First-principles data

compound, space group, theory, net magnetic moment μ [μ_B/atom]
monoclinic Ag2HgGeTeS3, Cm, r²SCAN, 0.00